With ωB97M-V//PBE0-D3(BJ), we obtain for gaseous In(OAc) a ground-state 2S+1 of 1.